Simulation summary

α-CuV2O6 (P-1) by r2SCAN+U+rVV10 => energy gain ΔE of the spin-spiral (SS) state vs. the lowest collinear state 0.0 meV per magnetic atom, share of the cost of twisting the spins removed by exchange frustration 25 %, departure from collinearity between the closest mutually rotated neighbouring moments in the spiral 0.00 deg, spin-spiral rotation angle per unit length 0 ° per nm
BaAg2MnV2O8 (P-3) by r2SCAN+U => energy gain ΔE of the spin-spiral (SS) state vs. the lowest collinear state 0.0 meV per magnetic atom, departure from collinearity between the closest mutually rotated neighbouring moments in the spiral 0.00 deg, spin-spiral rotation angle per unit length 0 ° per nm